Simulation summary

| Crystal | Space group | Theory | Electronic DOS in a window of about ±0.2 eV centered on the Fermi energy [states/eV per atom] |
|---|---|---|---|
| ScC2 | C2/c | rMS-RPBEl | 0.252 |